Relaxed structures from a DFT study of the etch step SF4(g) → F (on 1 Al) + SF3 (on 1 O) (SF4 breaking its S-F bond) on bare amorphous Al2O3

They can include metastable forms, forms that only their symmetry keeps from distorting, and reference structures, such as a clean host or a free molecule. Many lattices were held, and may come from another functional. Learned potentials proposed many of the starting structures, and made any amorphous part.

A slab (36 Al, 4 F, 6 H, 57 O and 1 S atoms), relaxed in r2SCAN+rVV10 with the first 52 atoms held:
104
Lattice="10.3634 0 0 -0.0736 10.699 0 0 0 27.5" pbc="T T F"
H 0.559 4.656 6
H 9.607 0.713 6.199
H 5.632 10.403 6.731
O 0.467 5.129 6.829
O 9.748 10.666 6.761
H 9.216 6.821 7.071
O 5.081 10.394 7.52
H 5.85 3.325 7.611
H 1.074 0.032 7.696
O 8.667 6.339 7.703
O 9.895 2.857 7.856
O 7.309 9.059 7.923
O 7.394 1.112 8.008
O 5.21 2.731 8.013
O 2.407 3.369 8.13
Al 9.449 4.684 8.081
Al 1.776 5.05 8.104
O 2.843 6.349 8.106
Al 8.641 10.293 8.097
O 1.708 0.529 8.281
Al 1.059 2.227 8.485
Al 5.694 1.061 8.626
O 7.882 4.029 8.639
O 9.609 8.793 8.656
Al 8.473 2.212 8.85
Al 5.698 9.097 8.78
Al 8.071 7.672 8.858
O 3.776 9.044 9.201
Al 3.864 3.176 9.336
O 0.419 4.942 9.326
O 9.387 0.712 9.424
Al 3.141 7.388 9.432
O 4.031 1.361 9.509
O 6.329 7.542 9.528
Al 2.936 10.63 9.5
O 5.972 10.427 9.972
Al 6.879 4.149 10.114
O 0.801 2.328 10.245
O 5.134 4.168 10.174
Al 10.305 8.272 10.16
O 1.593 7.613 10.329
O 9.011 7.104 10.36
O 7.605 2.534 10.503
O 2.728 4.054 10.619
Al 0.226 0.58 10.739
O 4.096 6.629 10.674
Al 0.954 4.024 10.781
O 1.936 10.629 10.955
O 7.274 5.504 11.122
Al 5.875 6.843 11.183
O 9.971 9.604 11.252
Al 4.009 4.947 11.604
Al 5.89 10.114 11.675
Al 8.969 6.052 11.782
Al 8.096 1.83 11.993
O 10.142 4.607 12.012
Al 1.83 7.169 12.036
O 6.288 8.395 12.137
O 9.779 1.388 12.171
O 7.254 0.367 12.478
O 0.097 7.32 12.457
O 4.402 10.55 12.538
O 2.45 5.626 12.626
O 4.585 3.476 12.682
O 5.199 5.958 12.655
Al 2.53 10.374 12.676
O 2.549 8.529 12.871
Al 10.134 8.995 12.97
O 2.353 1.521 13.194
O 7.584 2.806 13.41
Al 0.609 1.396 13.495
O 8.549 5.865 13.521
O 0.782 10.348 13.522
Al 3.507 2.641 13.82
Al 5.92 3.254 13.835
Al 6.904 8.337 13.802
O 8.546 9.044 13.79
Al 9.896 4.635 13.892
Al 7.786 10.617 14.136
O -0.004 2.872 14.209
Al 4.838 0.038 14.317
Al 2.376 5.388 14.396
Al 5.083 6.072 14.373
O 5.001 1.801 14.507
O 6.262 9.843 14.581
Al 2.626 8.391 14.683
O 6.462 7.066 14.85
Al 8.724 2.62 14.876
O 3.021 3.898 14.853
O 6.064 4.654 14.904
O 0.701 5.538 14.855
O 3.491 6.741 14.895
O 3.383 9.929 14.911
Al 7.655 5.662 15.062
O 8.621 0.968 15.208
O 0.993 8.173 15.188
O 8.675 4.239 15.409
Al 0.204 6.859 15.941
O 8.755 6.745 16.197
F 0.679 6.605 17.528
F 6.924 7.022 17.63
S 8.461 6.992 17.965
F 8.61 5.454 18.173
F 8.062 7.113 19.568

A slab (36 Al, 4 F, 6 H, 57 O and 1 S atoms), relaxed in r2SCAN+rVV10 with the first 52 atoms held:
104
Lattice="10.3634 0 0 -0.0736 10.699 0 0 0 27.5" pbc="T T F"
H 0.559 4.656 6
H 9.607 0.713 6.199
H 5.632 10.403 6.731
O 0.467 5.129 6.829
O 9.748 10.666 6.761
H 9.216 6.821 7.071
O 5.081 10.394 7.52
H 5.85 3.325 7.611
H 1.074 0.032 7.696
O 8.667 6.339 7.703
O 9.895 2.857 7.856
O 7.309 9.059 7.923
O 7.394 1.112 8.008
O 5.21 2.731 8.013
O 2.407 3.369 8.13
Al 9.449 4.684 8.081
Al 1.776 5.05 8.104
O 2.843 6.349 8.106
Al 8.641 10.293 8.097
O 1.708 0.529 8.281
Al 1.059 2.227 8.485
Al 5.694 1.061 8.626
O 7.882 4.029 8.639
O 9.609 8.793 8.656
Al 8.473 2.212 8.85
Al 5.698 9.097 8.78
Al 8.071 7.672 8.858
O 3.776 9.044 9.201
Al 3.864 3.176 9.336
O 0.419 4.942 9.326
O 9.387 0.712 9.424
Al 3.141 7.388 9.432
O 4.031 1.361 9.509
O 6.329 7.542 9.528
Al 2.936 10.63 9.5
O 5.972 10.427 9.972
Al 6.879 4.149 10.114
O 0.801 2.328 10.245
O 5.134 4.168 10.174
Al 10.305 8.272 10.16
O 1.593 7.613 10.329
O 9.011 7.104 10.36
O 7.605 2.534 10.503
O 2.728 4.054 10.619
Al 0.226 0.58 10.739
O 4.096 6.629 10.674
Al 0.954 4.024 10.781
O 1.936 10.629 10.955
O 7.274 5.504 11.122
Al 5.875 6.843 11.183
O 9.971 9.604 11.252
Al 4.009 4.947 11.604
Al 5.89 10.11 11.686
Al 8.916 6.02 11.751
Al 8.149 1.824 11.997
O 10.145 4.677 11.959
Al 1.873 7.195 12.062
O 6.31 8.392 12.148
O 9.81 1.288 12.252
O 7.241 0.382 12.466
O 2.477 5.63 12.619
O 5.218 5.946 12.639
O 0.173 7.394 12.573
Al 2.507 10.36 12.643
O 4.393 10.5 12.592
O 4.573 3.48 12.704
Al 10.087 9.06 12.904
O 2.66 8.503 12.955
O 2.378 1.443 13.204
O 7.577 2.819 13.381
O 8.537 5.892 13.483
O 0.847 10.232 13.547
Al 0.65 1.329 13.771
Al 3.495 2.605 13.815
Al 5.927 3.258 13.846
Al 9.894 4.679 13.844
Al 6.932 8.345 13.827
O 8.562 9.083 13.791
O 10.325 2.964 14.044
Al 7.791 10.659 14.121
Al 4.862 0.034 14.349
Al 2.408 5.345 14.379
Al 5.155 6.035 14.359
O 5.001 1.792 14.521
O 6.29 9.86 14.59
Al 2.778 8.299 14.743
Al 8.751 2.68 14.82
O 0.73 5.626 14.772
O 2.949 3.826 14.859
O 6.106 4.645 14.919
O 3.56 6.653 14.903
O 6.456 7.085 14.863
Al 7.749 5.763 15.141
O 3.513 9.848 15.142
O 8.652 1.022 15.157
O 8.718 4.282 15.396
F 1.028 1.267 15.533
Al 0.036 7.017 15.582
O 1.294 8.148 15.639
O 8.808 6.869 16.058
S 1.965 10.565 16.732
F 3.011 1.059 16.936
F 1.027 0.325 17.842
F 2.753 9.641 17.75

A slab (36 Al, 4 F, 6 H, 57 O and 1 S atoms), relaxed in r2SCAN+rVV10 with the first 52 atoms held:
104
Lattice="10.3634 0 0 -0.0736 10.699 0 0 0 27.5" pbc="T T F"
H 0.559 4.656 6
H 9.607 0.713 6.199
H 5.632 10.403 6.731
O 0.467 5.129 6.829
O 9.748 10.666 6.761
H 9.216 6.821 7.071
O 5.081 10.394 7.52
H 5.85 3.325 7.611
H 1.074 0.032 7.696
O 8.667 6.339 7.703
O 9.895 2.857 7.856
O 7.309 9.059 7.923
O 7.394 1.112 8.008
O 5.21 2.731 8.013
O 2.407 3.369 8.13
Al 9.449 4.684 8.081
Al 1.776 5.05 8.104
O 2.843 6.349 8.106
Al 8.641 10.293 8.097
O 1.708 0.529 8.281
Al 1.059 2.227 8.485
Al 5.694 1.061 8.626
O 7.882 4.029 8.639
O 9.609 8.793 8.656
Al 8.473 2.212 8.85
Al 5.698 9.097 8.78
Al 8.071 7.672 8.858
O 3.776 9.044 9.201
Al 3.864 3.176 9.336
O 0.419 4.942 9.326
O 9.387 0.712 9.424
Al 3.141 7.388 9.432
O 4.031 1.361 9.509
O 6.329 7.542 9.528
Al 2.936 10.63 9.5
O 5.972 10.427 9.972
Al 6.879 4.149 10.114
O 0.801 2.328 10.245
O 5.134 4.168 10.174
Al 10.305 8.272 10.16
O 1.593 7.613 10.329
O 9.011 7.104 10.36
O 7.605 2.534 10.503
O 2.728 4.054 10.619
Al 0.226 0.58 10.739
O 4.096 6.629 10.674
Al 0.954 4.024 10.781
O 1.936 10.629 10.955
O 7.274 5.504 11.122
Al 5.875 6.843 11.183
O 9.971 9.604 11.252
Al 4.009 4.947 11.604
Al 5.893 10.106 11.679
Al 8.923 6.022 11.755
Al 8.144 1.823 11.995
O 10.142 4.661 11.966
Al 1.879 7.196 12.069
O 6.307 8.39 12.144
O 9.806 1.296 12.248
O 7.243 0.377 12.462
O 2.478 5.626 12.63
O 5.214 5.947 12.642
O 0.167 7.376 12.555
Al 2.502 10.355 12.648
O 4.392 10.508 12.567
O 4.573 3.482 12.694
Al 10.089 9.042 12.903
O 2.654 8.507 12.97
O 2.362 1.441 13.227
O 7.569 2.817 13.379
O 8.533 5.882 13.487
O 0.837 10.229 13.527
Al 0.625 1.311 13.767
Al 3.49 2.615 13.785
Al 5.924 3.267 13.844
Al 6.931 8.335 13.821
O 8.561 9.066 13.783
Al 9.886 4.665 13.851
O 10.325 2.947 14.073
Al 7.797 10.642 14.111
Al 4.872 0.032 14.315
Al 2.398 5.354 14.396
Al 5.137 6.053 14.363
O 4.99 1.796 14.513
O 6.29 9.854 14.577
Al 8.736 2.668 14.822
O 0.715 5.605 14.788
Al 2.742 8.348 14.781
O 2.934 3.814 14.861
O 6.082 4.65 14.921
O 3.544 6.671 14.916
O 6.449 7.086 14.864
O 8.651 1.009 15.144
Al 7.733 5.753 15.142
O 3.501 9.905 15.123
O 8.695 4.266 15.397
F 0.955 1.155 15.568
Al 0.014 7.006 15.591
O 1.247 8.145 15.606
O 8.787 6.844 16.07
S 2.691 0.941 16.565
F 1.891 10.458 17.213
F 3.994 0.74 17.459
F 2.114 2.023 17.527

A slab (36 Al, 4 F, 6 H, 57 O and 1 S atoms), relaxed in r2SCAN+rVV10 with the first 52 atoms held:
104
Lattice="10.3634 0 0 -0.0736 10.699 0 0 0 27.5" pbc="T T F"
H 0.559 4.656 6
H 9.607 0.713 6.199
H 5.632 10.403 6.731
O 0.467 5.129 6.829
O 9.748 10.666 6.761
H 9.216 6.821 7.071
O 5.081 10.394 7.52
H 5.85 3.325 7.611
H 1.074 0.032 7.696
O 8.667 6.339 7.703
O 9.895 2.857 7.856
O 7.309 9.059 7.923
O 7.394 1.112 8.008
O 5.21 2.731 8.013
O 2.407 3.369 8.13
Al 9.449 4.684 8.081
Al 1.776 5.05 8.104
O 2.843 6.349 8.106
Al 8.641 10.293 8.097
O 1.708 0.529 8.281
Al 1.059 2.227 8.485
Al 5.694 1.061 8.626
O 7.882 4.029 8.639
O 9.609 8.793 8.656
Al 8.473 2.212 8.85
Al 5.698 9.097 8.78
Al 8.071 7.672 8.858
O 3.776 9.044 9.201
Al 3.864 3.176 9.336
O 0.419 4.942 9.326
O 9.387 0.712 9.424
Al 3.141 7.388 9.432
O 4.031 1.361 9.509
O 6.329 7.542 9.528
Al 2.936 10.63 9.5
O 5.972 10.427 9.972
Al 6.879 4.149 10.114
O 0.801 2.328 10.245
O 5.134 4.168 10.174
Al 10.305 8.272 10.16
O 1.593 7.613 10.329
O 9.011 7.104 10.36
O 7.605 2.534 10.503
O 2.728 4.054 10.619
Al 0.226 0.58 10.739
O 4.096 6.629 10.674
Al 0.954 4.024 10.781
O 1.936 10.629 10.955
O 7.274 5.504 11.122
Al 5.875 6.843 11.183
O 9.971 9.604 11.252
Al 4.009 4.947 11.604
Al 5.867 10.114 11.676
Al 8.937 6.023 11.76
Al 8.107 1.859 12.018
O 10.112 4.6 11.987
Al 1.893 7.185 12.053
O 9.788 1.381 12.159
O 6.259 8.401 12.16
O 7.294 0.34 12.374
O 0.168 7.334 12.516
O 2.472 5.615 12.618
O 5.21 5.941 12.639
O 4.399 10.553 12.597
O 4.571 3.459 12.74
Al 2.506 10.372 12.683
Al 10.116 8.993 12.89
O 2.614 8.516 12.953
O 2.284 1.441 13.313
O 8.524 5.9 13.477
O 0.802 10.241 13.534
Al 0.458 1.296 13.623
O 7.571 2.637 13.567
O 8.565 8.988 13.727
Al 6.901 8.354 13.829
Al 3.461 2.601 13.852
Al 5.916 3.224 13.919
Al 9.85 4.617 13.872
Al 7.903 10.618 13.972
O 0.06 2.923 14.229
Al 4.879 0.029 14.378
Al 2.375 5.349 14.386
Al 5.111 6.047 14.36
O 4.961 1.792 14.581
O 6.391 9.95 14.586
O 9.182 0.842 14.765
O 0.69 5.601 14.763
Al 2.734 8.344 14.774
O 2.936 3.841 14.893
O 6.083 4.662 14.927
O 3.514 6.665 14.906
O 6.412 7.103 14.865
Al 8.864 2.594 15.081
Al 7.71 5.762 15.116
O 3.557 9.82 15.1
O 8.688 4.287 15.325
Al -0.025 6.999 15.537
O 1.187 8.165 15.543
O 8.759 6.853 16.069
F 8.949 2.174 16.846
S 0.039 0.763 17.128
F 9.151 10.527 17.41
F 1.036 10.374 17.467
F 0.142 1.429 18.517
